At the vdW-DF3-opt1 level, Nb substituting for Ti (site 2 of 2) in Ti4SnPN2 (P-6m2) (1 in 16) shows a density of states within about 0.4 eV of the Fermi level of 0.530 states/eV per atom.